DFT results

Crystal  Space group  System  Theory  Remark  Lowest principal value of the elastic dipole (positive if it expands the crystal) (charge 0) [eV]  Middle principal value of the elastic dipole (positive if it expands the crystal) (charge 0) [eV]  Highest principal value of the elastic dipole (positive if it expands the crystal) (charge 0) [eV]
wurtzite AlN  P63mc  Ta on Al's site, in its lowest form at each charge  DD-r2SCAN  not checked against measurements  4.1  13.7  13.7